Mg2Pd9In [P4/mmm], Al at the In position (Al_{In}), 1 of 4 replaced
functional: PBEsol
density of states within about 0.4 eV of the Fermi energy: 0.835 states/eV per atom

Ag2Cu3(110) surface [P4/nmm], t_film = 8.1 Å
functional: PBEsol
surface energy σ: 1.40 J/m2

Au8ZnAl2(001) surface [P-1], t_film = 13.2 Å
functional: SOGGA
E_vac − EF: 4.93 eV

tellurium(111) surface [Pm-3m], t_film = 9.1 Å
functional: r2SCAN
E_vac − EF: 4.61 eV
experiment: Te (A8, P3121): work function 4.76 eV (photoelectric)

BiIn2GaS6(010) surface [P21/m], t_film = 7.6 Å
functional: LDA
remark: doubtful: it includes the strain energy of another functional's geometry
surface energy σ: 0.55 J/m2

LiYPo2 [R-3m], neutral Li vacancy (V_{Li}), vs. pure elements, 28 atoms/cell
functional: PET-MAD-S 1.6 (machine-learned potential)
E_f: 1.43 eV

Li6TaNbO8 [P-1]
functional: HSE06
remark: doubtful: it includes the strain energy of another functional's geometry
mixing enthalpy with respect to C2/m Li3TaO4 and C2/m Li3NbO4: 0.106 meV atom⁻¹

NiAu3 [P4/mmm]
functional: HSE06
density of states within about 0.2 eV of the Fermi energy: 0.322 states/eV per atom
average band velocity magnitude at EF: 7.930 10⁵ m/s

Zr3Zn3N [Fd-3m], As at the Zn position (As_{Zn}) (6-fold site), 1 of 12 replaced
functional: r2SCAN
lattice constant a: 12.11 Å
mean dopant–neighbour distance over the 6 closest atoms: 2.708 Å
ΔV/V (per-atom volumes): 0.706 %

CsAsH2 [Cm]
functional: HSE06
effective mass of electrons: 0.46 m_0

ZnPSeS2 [C2/m]
functional: PET-OMAD-S+D3(BJ) (machine-learned potential)
wavenumber of the lowest-lying optical phonon at the Brillouin zone centre (negative if imaginary): 43.77 cm^-1

Ag2CuSnSe4 [I-4], Fe substituting for Cu, 1 in 4
functional: HSE06
total magnetic moment per cell: 3.972 Bohr magnetons
maximum site-projected spin moment: 3.846 Bohr magnetons